clean Cu(111) surface, Cd atom (in CH3Cd; bonded to C, and to 3 Cu of the surface) of reacted CdMe2 (split into CH3Cd (on Cu) and CH3 (on Cu)), coverage 1.14 × 10¹⁴ cm⁻² | r2SCAN ΔSCF on r2SCAN+rVV10 geometries (remark: not checked against measurements; other products may be lower) | core-level Cd 3d5/2 binding-energy shift (relative to Cd bonded to 2 C in gaseous CdMe2, after adding the adsorbate-free surface's work function): -2.23 eV | initial-state part of the Cd 3d5/2 shift (relative to Cd bonded to 2 C in gaseous CdMe2, after adding the adsorbate-free surface's work function): 0.77 eV | final-state (screening) part of the Cd 3d5/2 shift (relative to Cd bonded to 2 C in gaseous CdMe2, after adding the adsorbate-free surface's work function): -3.00 eV